Simulation summary

DFT (PBE) gives YGaAl2N4 [P3m1, no. 156] an electron band mass of 0.22 mₑ.
GLLB-SC gives InGa3Se3S [P3m1] (at 3 GPa) an electron band mass of 0.16 mₑ.
r2SCAN meta-GGA gives Al8P7As [Cm, no. 8] an electron band mass of 0.32 mₑ.
DFT (PBE) gives AlVO4 [I-4m2, no. 119] (remark: doubtful) an electron band mass of 0.45 mₑ.